Calculated properties

We ran HSE on Ge on Y's site next to a vacancy of Y in cubic Y2O3 [Ia-3] (in its lowest form at each charge) (remark: not checked against measurements) and found that its defect relaxation volume in charge state -2 at EF = E_VBM is 5.3 Å³, its relaxation volume at charge -2, Fermi level at the bottom of the conduction band is -4.0 Å³, its lower bound over defect orientations of the formation energy change per unit tensile biaxial strain in the (001) plane, charge -2, Fermi level at VBM is -126 meV/%, its upper bound over defect orientations of the formation energy change per unit tensile biaxial strain in the (001) plane, charge -2, Fermi level at VBM is 2 meV/%, its rate of change of the formation energy with uniaxial-stress tensile strain along [110], q = -2, Fermi energy at the valence band edge, lowest value over orientations is -142 meV/% and its upper limit over orientations of the formation energy vs. tensile strain slope, uniaxial stress along [110], charge -2, Fermi energy at the valence band edge is 93 meV/%.